formula & theory & result \\
\hline
Rh (100) (Fm-3m)/AgGaS2 (101) (I-42d) interface & r2SCAN+rVV10 & shortest distance across 2.24 Å; interface dipole -0.0620 eV \\
LaYO3 (100) (Pnma)/MoTe2 (0001) (P63/mmc) interface, fit 2 & r2SCAN+rVV10 & work of separation 0.457 J/m²; shortest distance across 3.16 Å; interface dipole -0.216 eV \\
MoTe2 (001) (P21/m)/WSi2 (101) (I4/mmm) interface & r2SCAN+rVV10 & work of separation 0.642 J/m²; shortest distance across 2.57 Å; contact potential -0.452 eV \\
R-3m Sb2Te3(0001) on Pm-3m Sr3BiN(110) & r2SCAN+rVV10 & work of separation 0.593 J/m²; shortest distance across 3.22 Å; interface dipole 2.08 eV \\